Within DFT (PBEsol), ordered Ba0.5Sr0.5ZrO3 (Pmm2) is found to have an εs of 109.9.
Within DFT (PBE), rutile ZnF2 (P42/mnm) (+1.5% [001]/[100] shear strain) is found to have an εs of 8.6.